According to r2SCAN+rVV10, a surface Pd atom (bonded to H and 9 Pd, and to As of the adsorbate; 0.1 Å above the adsorbate-free surface's top heavy atom) beside reacted AsH3 (split into As (on Pd) and 3 × H (on Pd)) on bare Pd(111) slab (surface coverage 0.95 nm⁻²) (remark: other products may be lower) has a d(Pd–H) of 1.84 Å, a smallest bond length d(Pd–Pd) of 2.76 Å, a longest Pd–Pd bond length of 2.83 Å and a surface–adsorbate Pd–As bond length of 2.35 Å.